When the (110) surface of Ba3O2 (I41md) (10.9 Å film) is calculated with TM, the DOS within ~0.2 eV of EF is 0.549 states/eV per atom.

When the (001) surface of Cd4SnSe5 (I4/mmm) (14.2 Å film) is calculated with r²SCAN, the DOS within ~0.2 eV of EF is 0.143 states/eV per atom.

We ran WC on a (100)-oriented surface of orthorhombic RuB2 (t_film = 4.3 Å) and found that its DOS within ~0.2 eV of EF is 0.412 states/eV per atom.

When a slab cut parallel to the (010) plane of Ni3AsS (thickness t ≈ 13 Å (ordered-cell indices), Se substitution at the outermost S sites) is calculated with r²SCAN, the DOS within ~0.2 eV of EF is 0.722 states/eV per atom.

When the (101) surface of Mg4AlSn (P4/mmm) (15.4 Å film) is calculated with vdW-DF-C09 (remark: doubtful), the DOS within ~0.2 eV of EF is 0.350 states/eV per atom.

We ran r²SCAN+SOC on a (100)-oriented surface of RuLa2Ca (C2/m) (t_film = 12.6 Å) and found that its DOS within ~0.2 eV of EF is 0.737 states/eV per atom.

When a (010)-oriented surface of NbTa2P (Cmcm) (t_film = 9.6 Å) is calculated with mBEEF, the DOS within ~0.2 eV of EF is 0.788 states/eV per atom.

We ran GGA-PBEsol on Ag3Au2La3 (P-62m) and found that its DOS within ~0.2 eV of EF is 0.770 states/eV per atom, its polycrystalline shear modulus in the Voigt-Reuss-Hill approximation is 24.28 GPa, its E_VRH is 65.60 GPa, its elastic tensor component C11 is 102.8 GPa, its elastic tensor component C12 is 51.81 GPa and its elastic tensor component C13 is 63.20 GPa.